DFT results

PET-OMat-S (machine-learned potential) predicts that cubic Mn$_4$N (space group Pm$\bar{3}$m, no. 221) has a K$_0$ of 193 GPa.
SevenNet-0 (machine-learned potential) gives orthorhombic RhCo$_3$ (space group Cmc2$_1$, no. 36) a lowest ω$_{opt}$(Γ) (< 0 if imaginary) of 102.4 cm-1.
HSE06 predicts that Ga2Al2SnO8 (space group C2/m) (+2% biaxial strain in the (100) plane) has a calculated band-gap energy of 4.54 eV.
PBE gives orthorhombic In$_2$GaAlSb$_4$ (space group Pmm2, no. 25) a K$_0$ of 41 GPa.